First-principles data

formula & case & functional & remark & reaction energy before product desorption, relative to the separated reactants [eV] \\
\hline
amorphous HfO$_{2}$ with 6.7×10¹⁴ OH/cm² & reaction CoCp2 → Co(C5H5)* + C5H5* (CoCp2 = bis(cyclopentadienyl)cobalt), 1.19 nm² cell & rev-vdW-DF2//r2SCAN+rVV10 & not checked against measurements; a structure isn't fully relaxed; its electronic state is in doubt; one patch of a glass that a learned potential made & 1.11 \\